DFT results

* In$_2$SeS (space group R3m): SCAN (remark: doubtful: it includes the strain energy of another functional's geometry) enthalpy of formation -0.65 eV atom⁻¹